Simulation summary

1. P at the Σ9 (221)[1-10] symmetric tilt grain boundary in fcc Ir, substituting for Ir 0.9 Å from the boundary plane, one solute atom per 0.89 nm²: r²SCAN (remark: this method missed its lab check; the solute relaxes over 1 Å off that site) segregation energy from a substitutional site in bulk Ir (negative if bound) -1.45 eV